DFT results

transition-state theory with Eckart tunneling on ωB97M-V//ωB97X-D3(BJ) predicts that the gas-phase reaction CH3C(O)OH + SiF(OSiH3)3 → HF + Si(OSiH3)3(OC(O)(CH3)) (second reactant: a molecular model of a fluoride; surface modeled: silica) (remark: not checked against measurements) has a log10 of the rate constant in cm³ molecule⁻¹ s⁻¹ (100 °C, high-pressure limit) of -23.1, a log10 of the rate constant in cm³ molecule⁻¹ s⁻¹ (200 °C, high-pressure limit) of -21.6, a log10 of the rate constant in cm³ molecule⁻¹ s⁻¹ (300 °C, high-pressure limit) of -20.6 and a log10 of the rate constant in cm³ molecule⁻¹ s⁻¹ (400 °C, high-pressure limit) of -19.8.
r2SCAN predicts that a Zn atom (bonded to 4 O; 3.98 Å from the defect) at interstitial H (charge -1; as H on metal; nearest metals Zn at 1.6 Å, Zn at 1.8 Å, Ga at 2.8 Å, Ga at 2.9 Å and Ga at 3.1 Å) in amorphous Ga-Zn mixed oxide with a molar Ga-to-Zn ratio of 1:2 (remark: not checked against measurements; a learned potential made the glass; usually not the lowest form at this charge; without the cell's charged background, about 0.2 eV higher per unit of positive charge; with the core hole its sign may differ) has an initial-state Zn 1s binding-energy shift (relative to its element's mean in the defect-free film) of 0.07 eV and an initial-state Zn 1s binding-energy shift (relative to the same atom without the defect) of -0.01 eV.
binary-encounter-Bethe (BEB) theory on Hartree-Fock orbitals with an ωB97M-V threshold gives gaseous WH4 (name: tungsten tetrahydride) (remark: not checked against measurements; Hartree-Fock's electronic state may differ from DFT's) a peak total electron-impact ionization cross section of 7.36 Å² and an electron energy at the peak of the ionization cross section of 64 eV.
optB88-vdW on rev-vdW-DF2 geometries predicts that an ordered monolayer of the thiol C6H5F9S (R-SH → RS* + H*, R = 1H,1H,2H,2H-perfluorohexyl, H* on a surface anion) on bare monoclinic WO3(001) substrate (3.69 molecules/nm², 2 per cell) (remark: not checked against measurements; protons moved, so the layer isn't quite the equation's product) has a reaction energy per molecule (from the uncoated surface and the gas, negative if favourable) of -1.73 eV.
DLPNO-CCSD(T)/CBS//B3LYP-D4 plus ωB97M-V/SMD solvation predicts that the aqueous oxidation of the Si-H bond of Si(OSiH3)3-H (a cluster model of silicon's native oxide) by HO2⁻ (3 further explicit waters, etchant at 1 mol/L, multistep oxidation) (remark: this method missed its lab check) has a Gibbs energy barrier at 25 °C (largest rise from the reactants or any minimum reached first) of 53.5 kJ/mol and a log10 of the Eyring rate per bond in s⁻¹ (25 °C, 1 mol/L of etchant) of 3.4.
RPBE//rev-vdW-DF2 predicts that the N-transfer step from adsorbed NH2N to the Rh(211) surface, NH2N* → NH2* + N* has an activation barrier from the adsorbed reactant of 0.61 eV.
binary-encounter-Bethe (BEB) theory on Hartree-Fock orbitals with an ωB97M-V threshold gives gaseous MoF3Cl2 (name: dichlorotrifluoromolybdenum) (remark: not checked against measurements; its ionization threshold is unsure; Hartree-Fock's electronic state may differ from DFT's) a peak total electron-impact ionization cross section of 11.8 Å² and an electron energy at the peak of the ionization cross section of 93 eV.
ωB97X-D3(BJ) gives gaseous GeHI3⁺ (doublet, rearranged, cation of: triiodogermane) a lowest Hirshfeld spin population on one I atom of -0.01 and a highest Hirshfeld spin population on one I atom of 0.50.
B2GP-PLYP-D3(BJ)//ωB97X-D3(BJ) gives the vapor-phase elimination of atomic F from C2F3 to give CF2C (parent molecule: trifluorovinyl radical) (remark: not checked against measurements) a bond dissociation energy at 0 K of 4.49 eV.
r²SCAN ΔSCF on r²SCAN+rVV10 geometries gives a surface Zn atom (bonded to 3 O, and to N of the adsorbate; 1.6 Å below the adsorbate-free surface's top heavy atom) beside reacted trisilylamine (split into H8NSi3 (on O and Zn) and H (on Ga)) on bare amorphous InGaZnO4 (coverage 0.86 per nm²) (remark: its lab check passed, but had no case like this; one small patch, and a learned potential made the glass; other products may be lower) a core-level Zn 2p3/2 binding-energy shift (relative to the substrate's own line) of 0.31 eV, an initial-state part of the Zn 2p3/2 shift (relative to the substrate's own line) of 0.29 eV and a final-state (screening) part of the Zn 2p3/2 shift (relative to the substrate's own line) of 0.02 eV.
r²SCAN+rVV10 predicts that o-Hf0.5Zr0.5O2 (Pca2₁, polar) with 4.69% of O sites vacant and uncompensated (no applied stress, one SQS realization with cell contents Hf16Zr16O61) (remark: not checked against measurements) has a mean static permittivity (at fixed strain) of 22.9, a mean optical permittivity of 5.51, a static permittivity along the long axis a (at fixed strain) of 20.4, a static permittivity along b (at fixed strain) of 24.6 and a static permittivity along the polar axis c (at fixed strain) of 23.8.
CCSD(T)//ωB97X-D3(BJ) gives the gas-phase dissociative electron attachment e⁻ + BH2(OiPr) → BH(OiPr) + H⁻ (remark: not checked against measurements) a thermochemical threshold energy at 0 K of 3.70 eV.
RPBE + defect scattering theory gives H_{i} in Al3Zr (I4/mmm, no. 139) (D0_23 structure) (remark: not checked against measurements) a residual resistivity in the dilute limit (averaged over directions) of 2.66 μΩ cm per at.%.
r²SCAN+rVV10 gives iodoethane adsorbed on a-SiO2 (4.1 OH/nm²) (lateral cell area: 1.45 nm²) (remark: one patch of a glass that a learned potential made; the slab has a lower form) a shortest distance from the molecule's I to the surface's H of 2.71 Å and a net Bader charge of the adsorbed molecule of 0.07 e.
r2SCAN gives a Ga atom (bonded to 3 O and 1 H; to 4 O without the defect; 1.67 Å from the defect) at an O vacancy holding one H (charge +1; as H on metal; the missing O was bonded to 3 Ga; nearest metals Ga at 1.7 Å, Ga at 1.8 Å, Ga at 2.2 Å, Ga at 3.5 Å and Ga at 3.5 Å) in amorphous Ga-Zn mixed oxide with a molar Ga-to-Zn ratio of 5:1 (remark: such values missed their lab check; a learned potential made the glass) a quadrupole coupling C_Q of ⁷¹Ga of 27.1 MHz and a field-gradient asymmetry η of 0.60.
r²SCAN+rVV10 predicts that the 180° (100) domain wall of tetragonal Pb0.667Sr0.333TiO3 (single random configuration of 180 sites) has a lattice constant a (of a single domain) of 3.897 Å and a lattice constant c (of a single domain) of 4.032 Å.
HSE06 on r²SCAN geometries predicts that an O atom (bonded to 2 Ga and 1 Zn at 1.84 to 1.92 Å) in amorphous phase of In-Ga-Zn-O with 2:2:1 cation stoichiometry (pristine, quenched model 1) (remark: such values missed their lab check; a learned potential made the glass) has a quadrupole coupling C_Q of ¹⁷O of 5.22 MHz.
PBEsol on HSE06 geometries predicts that Mg_{In}–V_{In} in bixbyite In2O3 (Ia-3, no. 206) (charge 0, spin 1, on the In site with 6 O at a mean 2.18 Å and the In site with 6 O at a mean 2.19 Å, about C1 symmetry, nucleus: In with 5 O at 2.09 to 2.16 Å, 2.97 Å from the atom with the most spin) (remark: the isotropic part lacks core polarization) has an isotropic ¹¹⁵In hyperfine coupling a of -6.41 MHz and an axial ¹¹⁵In hyperfine coupling b (A∥ = a + 2b) of 0.95 MHz.
transition-state theory on RPBE//r²SCAN+rVV10 gives the reaction BH2* → BH* + H* (decomposition of an adsorbed fragment; the group's H moves to a surface Si atom that is three or more bonds from its site, and its B atom bonds to a surface Si atom that is two bonds from its site) at the two atoms of one dimer (Si-BH2 and Si-H) on otherwise clean Si(001)-2x1 strained in plane by +1.5% (2.44 nm² slab cell) (remark: r2SCAN+rVV10 missed its lab check on barriers; a bare dimer is flat rather than buckled in some state; a spin crossing wasn't calculated; on this stretched face a flat dimer may be lower; other bonds change too; the surface rearranged as it relaxed) a log10 of the rate constant of crossing the barrier in s⁻¹ (400 °C) of -0.3, a log10 of the rate constant of crossing the barrier in s⁻¹ (600 °C) of 2.9, a log10 of the rate constant of crossing the barrier in s⁻¹ (800 °C) of 4.9 and a log10 of the rate constant of crossing the barrier in s⁻¹ (1000 °C) of 6.3.
PBE0-D3(BJ)//ωB97X-D3(BJ) gives the ionizing electron–Ir(OH) collision yielding OH⁺ + Ir + 2e in the gas phase (remark: not checked against measurements) a thermochemical threshold energy at 0 K of 16.17 eV.
rev-vdW-DF2 predicts that free-standing single layer of 1T-ZrS2 with one adsorbed zirconium atom (remark: not checked against measurements) has a formation energy when neutral (from hcp Zr) of 0.20 eV, a formation energy when neutral (Zr-rich) of 0.20 eV and a formation energy when neutral (S-rich) of 4.90 eV.
rev-vdW-DF2 gives loss of one F atom from adsorbed SiFI to the surface, forming SiI* and F*, on Si-terminated NiSi2(111) (remark: not checked against measurements) a reaction energy (each species adsorbed separately) of -0.34 eV.
HSE06 on r²SCAN+rVV10 geometries gives the antipolar Pbca phase of HfO2 (-3% biaxial strain relative to the polar phase's (001) plane, lowest-energy orientation for this phase) (remark: not checked against measurements) an energy relative to the polar Pca21 film of -103.6 meV per formula unit.
LC-ωPBE-D3(BJ)/SMD//B3LYP-D4 with no outer waters predicts that the aqueous conversion of [Sr(C2H6O7P2)(H2O)5] (square antiprismatic, singlet, ligand bound by 1 alcohol OH and 2 phosphoryl O, protonated at coordinated alcohol O and phosphoryl O ×2) to [Sr(C2H6O7P2)(H2O)6] (dodecahedral, singlet, ligand bound by 1 alcohol OH and 1 phosphoryl O, protonated at coordinated alcohol O and phosphoryl O ×2) (balanced by liquid water; ligand, in any protonation state: 1-hydroxyethane-1,1-diphosphonate) (remark: not checked against measurements) has a standard Gibbs energy change at 25 °C of 21.1 kJ/mol.
RPBE gives Si_{i} in Ti5Si3 (P6_3/mcm, no. 193) (remark: the same calculation in r2SCAN missed its lab check on diffusion in compounds; a lower path may exist; uses lower magnetic states in which it wasn't relaxed) a migration barrier (in the basal plane) of 4.33 eV and an activation energy of diffusion, formation plus migration (in the basal plane, stoichiometric crystal at 300 °C) of 5.79 eV.
r2SCAN predicts that wurtzite AlN with Sr on 8.33% of the cation sites and Hf on 8.33% of the cation sites (stress-free, one quasi-random Al40Sr4Hf4N48 cell) has a static permittivity perpendicular to c (at fixed strain) of 9.12 and a static permittivity along c (at fixed strain) of 11.54.
optB88-vdW//r²SCAN+rVV10 gives H2 adsorbed on amorphous Si3N4 with 4.3 NH2 and 4.3 NH per nm², carrying the product of N-H* + Mo(NMe2)4 → N-Mo(NMe2)3* + HNMe2 (lateral cell area: 1.16 nm²) (remark: not checked against measurements; one patch of a glass that a learned potential made; the reference surface relaxed to a lower form; the slab has a lower form) a molecular adsorption energy (negative if bound) of -0.05 eV.
LAK on r²SCAN geometries predicts that interstitial H (charge 0; with a neutral H atom or a hole on O) in amorphous Ga-Zn oxide (Ga:Zn = 1:5) (remark: not checked against measurements; a learned potential made the glass; such forms are almost never the stable ones; some sites aren't minima in HSE06; some sites ionize in HSE06) has a standard deviation of the whole ESR pattern from In, Ga and H hyperfine splittings (mean over 9 sites) of 8.7 mT, a standard deviation of the whole ESR pattern from In, Ga and H hyperfine splittings (lowest of 9 sites) of 4.9 mT, a standard deviation of the whole ESR pattern from In, Ga and H hyperfine splittings (highest of 9 sites) of 11.6 mT and a scatter (1σ) of the standard deviation of the whole ESR pattern from In, Ga and H hyperfine splittings (over 9 sites) of 2.5 mT.
r²SCAN ΔSCF on r²SCAN+rVV10 geometries gives an O atom (bonded to H, and to 3 Cu of the surface) of intact adsorbed OH on pristine copper (111) substrate (surface coverage 1.14 nm⁻²) (remark: not checked against measurements) a core-level O 1s binding-energy shift (relative to O bonded to 2 H in gaseous H2O, after adding the adsorbate-free surface's work function) of -3.89 eV, an initial-state part of the O 1s shift (relative to O bonded to 2 H in gaseous H2O, after adding the adsorbate-free surface's work function) of 1.12 eV and a final-state (screening) part of the O 1s shift (relative to O bonded to 2 H in gaseous H2O, after adding the adsorbate-free surface's work function) of -5.01 eV.
PBE0-D3(BJ) gives gaseous Ag(hfac)(NMe3) (hfac: hexafluoroacetylacetonato) a shortest Ag-O distance (centre to ligand) of 2.121 Å, a longest Ag-O distance (centre to ligand) of 2.416 Å, a Ag-N distance (centre to ligand) of 2.195 Å, an intrinsic atomic orbital charge on the central Ag of 0.65 e and a Bader charge on the central Ag of 0.63 e.
r²SCAN ΔSCF gives S_{O}–V_{O} in beta-Ga2O3 (charge 0, on the O site with 3 Ga at 1.84 to 1.94 Å, atom: S with 3 Ga at 2.23 to 2.27 Å and 4 O at 2.84 to 2.87 Å, part of the defect) (remark: such values missed their lab check, which had only other elements) a core-level S 2p binding-energy shift (relative to S on O's site at charge 0) of -0.34 eV, an initial-state part of the S 2p shift (relative to S on O's site at charge 0) of -0.22 eV and a final-state (screening) part of the S 2p shift (relative to S on O's site at charge 0) of -0.12 eV.
RPBE//rev-vdW-DF2 predicts that the reaction CH3C(O)CHC(CH2)O* + O* → CH2C(O)CHC(CH2)O* + OH* on the Ni(111) surface (remark: the barrier may be too low, as DFT didn't follow the whole path) has an activation barrier from the separately adsorbed reactants of 0.94 eV.